Crystal  Space group  Case  Theory  Remark  Result
amorphous HfO2 with 6.7 F per nm²  -  surface Hf atom (bonded to 5 O and F, and to O of the adsorbate; 3.4 Å below the adsorbate-free surface's top heavy atom) beside intact adsorbed MoO2Cl2, coverage 0.84 per nm²  r2SCAN on r2SCAN+rVV10 geometries  one small patch, and a learned potential made the glass; the surface is metastable, as it has a lower form; at best metastable, as a reacted form is lower  Bader charge of Hf (ground state) 2.65 e; Bader charge of Hf (with the core hole, counting its charge) 2.81 e
atomic Ni adsorbed on Ni-terminated δ-Ni2Si(100) (axes b < a < c) precovered with 5.7 CO per nm²  -  1.05 nm² cell  RPBE//rev-vdW-DF2  the same calculation in rev-vdW-DF2 missed its lab check on clean surfaces  formation energy (against Ni(s)) 0.02 eV; change in adsorption energy from the clean surface (positive if weaker) 0.09 eV
H2O on ethylbenzene-modified Ru(10-15) (1.8 ethylbenzene molecules nm⁻²)  -  1.69 nm² cell, PhEt: ethylbenzene  rev-vdW-DF2  this method missed its lab check on clean surfaces  adsorption energy (negative if bound) -0.60 eV
a-SiO2 with 2.1 OSiMe3/nm² and 2.1 OH/nm²  -  C atom (in C7H6O; bonded to 3 C) of reacted benzaldehyde (turned into C8H9O (with CH3 from the slab, on Si)), coverage = 0.69/nm2  r2SCAN+rVV10  one small patch, and a learned potential made the glass; the surface is metastable, as it has a lower form; other products may be lower  shortest bond length C-C 1.39 Å; longest bond length C-C 1.51 Å; height above the adsorbate-free surface's top heavy atom 0.1 Å
V(C5H5)2F(s)  -  P2/c phase, molecular solid, 4 formula units in each primitive cell  rev-vdW-DF2  this method missed its lab check on differences between like compounds  change in zero-point energy on sublimation -4.2 kJ/mol
α-aluminum(III) oxide  -  substitutional carbon impurity at the aluminum site next to a substitutional lanthanum impurity at the aluminum site, charge -2, spin 1/2, about C1 symmetry, nucleus: Al with 6 O at 1.78 to 2.05 Å, 2.8 Å from the atom with the most spin  DD-PBE0 on HSE06 geometries  the isotropic part lacks core polarization  isotropic ²⁷Al hyperfine coupling a 34.2 MHz; axial ²⁷Al hyperfine coupling b (A∥ = a + 2b) 2.84 MHz
a-Al2O3/a-InGaZn4O7 stack  -  added N atom (bonded to 3 Al at 1.85 to 1.91 Å and 1 Zn at 2.04 Å; 2.4 Å into the amorphous Al2O3 from the interface) at an O vacancy with 2 N in place of 2 O beside it (charge 0; 1.3 Å into the amorphous Al2O3 from the interface) in a stack  PBEsol ΔSCF on HSE06 geometries  atoms' shifts narrowly missed their lab check; one small model of the interface; includes a wider rearrangement of the stack; atoms move off their sites  core-level N 1s binding energy (on a scale that puts the mean O 1s line of the amorphous Al2O3 at 531 eV, calibrated to one measured line of each element) 395.73 eV
SiH2I2(ads) → SiH2I(ads) + I(ads) on Si-terminated tetragonal MoSi2(112), (CH3)3CN-precovered at 2.4 nm⁻²  -  in-plane cell area 1.65 nm²  harmonic transition-state theory on r2SCAN+rVV10//rev-vdW-DF2  the same calculation in rev-vdW-DF2 missed its lab check on clean surfaces' barriers  log10 of the forward rate constant in s⁻¹ (200 °C) 7.9; log10 of the forward rate constant in s⁻¹ (300 °C) 8.6; log10 of the forward rate constant in s⁻¹ (400 °C) 9.2; log10 of the backward rate constant in s⁻¹ (300 °C, per site at unit coverages) -1.7
carborundum  P63mc  6H, tensile loading ∥ [10-10], uniaxial stress state  RPBE  the same calculation in r2SCAN missed its lab check  ideal tensile strength (first peak of the true stress) 46.9 GPa
diamond cubic elemental silicon  Fd-3m  tin substitutional next to nickel in an interstitial position, charge +1, spin 1/2, about Cs symmetry, nucleus: Si with 3 Si at 2.34 to 2.36 Å, 1 Ni at 2.38 Å and 1 Sn at 2.66 Å, 2.38 Å from the atom with the most spin, mean of 2 alike  PBEsol on HSE06 geometries  sensitive to the k-mesh  net spin on the atom (in its Voronoi cell) 0.026 electrons
amorphous In-Ga-Zn-O (In:Ga:Zn = 1:3:6)  -  H atom (of a hydroxyl; nearest O at 0.980 and 1.78 Å; its O has Zn at 2.01 Å (which has 4 O), In at 2.24 Å (4 O)) at interstitial H (charge -1; as a hydroxyl; nearest metals Zn at 2.5 Å, Zn at 2.6 Å, In at 2.7 Å, In at 2.8 Å and In at 3.1 Å)  LAK on r2SCAN geometries  such values missed their lab check, which had only other elements; a learned potential made the glass; metals trap two of the electrons, and in HSE06 such forms are almost never as stable as charge +1  quadrupole coupling C_Q of ²H 0.241 MHz; field-gradient asymmetry η 0.04
hafnium at the coincidence-lattice interface of copper (111) with the oxygen-terminated (0001) face of α-quartz SiO2  -  0.66 nm² of interface per solute atom, surface cell ratio 4:1, relative rotation 0°, residual SiO2 strain 2.8% / 2.8%  RPBE  not checked against measurements; an idealized interface, with no sites tried inside the SiO2; may depend strongly on the coverage  segregation energy from a substitutional site in bulk Cu (negative if bound) (most stable site) -3.88 eV